At the r2SCAN level, GdPtSn (Pnma) shows a states at the Fermi level of 0.43 per eV per atom.

According to r2SCAN+rVV10, Au3VTe4 (P-43m) has an electron density of states mass of 5.6 m_e, an effective density of conduction states at 300 K of 3.3e+20 per cm³, a distance to the next conduction band of 0.08 eV, a hole mass of 0.44 m_e, a hole density of states mass of 0.91 m_e and an effective density of valence states at 300 K of 2.2e+19 per cm³.

At the r2SCAN level, AgAu4Zn15 (P4/mmm) shows a mean Bader basin volume (Ag) of 17.7 Å³, a mean Bader basin volume (Au) of 20.8 Å³ and a mean Bader basin volume (Zn) of 13.0 Å³.

At the r2SCAN level, LaFe4Al (Cmmm) shows a field gradient Vzz (La) of 9.97 ×10²¹ V/m², a field gradient's asymmetry (La) of 0.32, a quadrupole coupling size (La) of 49.7 MHz, a highest NQR line (La) of 10.5 MHz, a field gradient Vzz (Al) of 1.74 ×10²¹ V/m² and a field gradient's asymmetry (Al) of 0.25.

According to r2SCAN, BaCuSi2P3 (P2_1/m) has a field gradient Vzz (Ba) of -3.08 ×10²¹ V/m², a field gradient's asymmetry (Ba) of 0.02, a quadrupole coupling size (Ba) of 17.6 MHz, a highest NQR line (Ba) of 8.80 MHz, a field gradient Vzz (Cu) of 9.15 ×10²¹ V/m² and a field gradient's asymmetry (Cu) of 0.11.

According to r2SCAN, Zr5Pb3Sb (P6_3/mcm) has a plasma frequency of 2.72 eV, a rms Fermi velocity of 3.93 ×10⁵ m/s, a resistivity times mean free path of 27.7 ×10⁻¹⁶ Ω m², a lowest plasma frequency of 2.07 eV, a highest plasma frequency of 3.71 eV and a resistivity times mean free path along best axis of 15.9 ×10⁻¹⁶ Ω m².

According to r2SCAN+rVV10, TlScSnTe3 (P21/m) has a calculated band gap of 0.36 eV.

According to r2SCAN, Ti5Ge3 (P6_3/mcm) has a states at the Fermi level of 0.55 per eV per atom.

According to r2SCAN, K3TlP2O7 (C222_1) has an electrons per atom (filled shells, K 3p) of 6.0, a band centre from the valence band top (filled shells, K 3p) of -11.99 eV, an electrons per atom (filled shells, Tl 6s) of 1.8, a band centre from the valence band top (filled shells, Tl 6s) of -2.55 eV, an electrons per atom (filled shells, Tl 6p) of 0.5 and a band centre from the valence band top (filled shells, Tl 6p) of -2.93 eV.

At the r2SCAN+rVV10 level, Tl2Pb2Se3 (C2/m) shows a hole mass (along b) of 0.17 m_e, a hole mass (at 2° from [101]) of 0.24 m_e and a hole mass (at 20° from c) of 0.36 m_e.

At the r2SCAN level, SrPd(PO4)2 (C2/c) shows a field gradient Vzz (Sr) of -6.16 ×10²¹ V/m², a field gradient's asymmetry (Sr) of 0.35, a quadrupole coupling size (Sr) of 45.5 MHz, a highest NQR line (Sr) of 7.50 MHz, a field gradient Vzz (P) of -2.70 ×10²¹ V/m² and a field gradient's asymmetry (P) of 0.26.

At the r2SCAN level, La2AgAlS5 (Cmc2_1) shows an electrons per atom (filled shells, Ag 4d) of 9.9, a band centre from the valence band top (filled shells, Ag 4d) of -2.86 eV, an electrons per atom (filled shells, La 5d) of 1.7, an electrons per atom (filled shells, La 4f) of 0.2, a band centre from the valence band top (filled shells, La 4f) of -1.60 eV and an electrons per atom (filled shells, Al 3p) of 1.6.

According to HSE06, LiInUBr6 (P-31c) has a sizes of the largest moments within atomic spheres (U) of 1.95 μB.

According to r2SCAN, Cu3Au2Ga2 (C2/m) has an interband ε2 (3 eV) of 10 and an interband ε2 (5 eV) of 5.6.

According to r2SCAN, Sc2MgFe (P4/mmm) has a log moment slope with log volume of 1.45 and a hydrostatic bulk modulus of 55.0 GPa.

According to r2SCAN+rVV10, Cs2Rb2CdSb2 (R-3m) has an electron density of states mass of 0.28 m_e, an effective density of conduction states at 300 K of 3.6e+18 per cm³, a distance to the next conduction band of 1.20 eV, a hole mass of 1.6 m_e, a hole density of states mass of 3.3 m_e and an effective density of valence states at 300 K of 1.5e+20 per cm³.

According to r2SCAN, GaSnO2F (P4mm) has an elastic constant (C11) of 165 GPa, an elastic constant (C12) of 133 GPa, an elastic constant (C13) of 30.7 GPa, an elastic constant (C33) of 37.7 GPa, an elastic constant (C44) of 31.7 GPa and an elastic constant (C66) of 116 GPa.

According to r2SCAN+rVV10, AgSbH2F8 (P-1) has an energy above hull of 40 meV/atom, a cohesive energy of 3.50 eV/atom, a density of 4.24 g/cm³ and a formation energy with spin-orbit coupling of -2.015 eV/atom.

According to r2SCAN+U shifted to the HSE06 gap, RbCo2F6 (C2/m) has a refractive index at 589 nm (along b) of 0.95, a refractive index at 589 nm (at 48° from a) of 1.50 and a refractive index at 589 nm (at 24° from c) of 1.59.

According to r2SCAN shifted to the HSE06 gap, Cs2ZnZr2F12·6H2O (P2_1/c) has an onset of direct absorption at 1 per μm of 8.15 eV, a calculated onset above band gap of 0.47 eV, an onset of direct absorption at 10 per μm of 9.28 eV, a direct absorption at 589 nm of 0.00 per μm and an efficiency of an ideal solar cell 0.5 μm thick by direct absorption of 0.0 %.

According to r2SCAN shifted to the HSE06 gap, RbMgScO3 (Cmcm) has an onset of direct absorption at 1 per μm of 6.04 eV, a calculated onset above band gap of 0.28 eV, an onset of direct absorption at 10 per μm of 6.48 eV, a direct absorption at 589 nm of 0.00 per μm and an efficiency of an ideal solar cell 0.5 μm thick by direct absorption of 0.0 %.

At the r2SCAN+U+rVV10 level, RbTl2MnI6 (P1) shows a magnetisation of 0.11 T and a spin polarisation at Fermi level of 6 %.

At the r2SCAN level, Sr2Ru2BP2 (C2/m) shows a permittivity at 633 nm (ε1) of 7.3 and a permittivity at 633 nm (ε2) of 10.

According to r2SCAN, BaCaSn3 (Cmcm) has a width of hyperbolic range of 0.09 eV and a mean interband ε2 from 800 to 2500 nm of 18.